Rh6CaSi3B in P-6m2, no. 187 / anisotropic Eliashberg theory in PBEsol / superconducting critical temperature Tc (anisotropic Migdal–Eliashberg): 0.0 K
PdSnS in P213 / r²SCAN / calculated density: 7.27 g cm⁻³ / energy of cohesion: 3.98 eV/atom
HfBaLiO2N in Cmcm, no. 63 / r²SCAN+rVV10 / ΔEf: -2.51 eV/atom
LaAsTe in Pnma, no. 62 / r²SCAN+rVV10, an upper bound / potential well depth ΔE of the polar state: 0.0 meV atom⁻¹ / barrier height ΔE for switching the polarization from +P to −P: 0.0 meV atom⁻¹